{"compound": "reaction Ru(tmm)(CO)* → Ru(tmm)* + CO* on Al/Ru-terminated RuAl(110)", "system": "tmm: trimethylenemethane", "method": "rev-vdW-DF2", "remark": "this method puts whole depositions too far uphill", "reaction energy (each species adsorbed separately) [eV]": -0.20}
{"compound": "rhombohedral bismuth(III) telluride", "space_group": "R-3m", "system": "Mg interstitial", "method": "DFT-HSE06", "distance from the Mg atom to its nearest neighbour, Te (charge +2) [Å]": 2.93}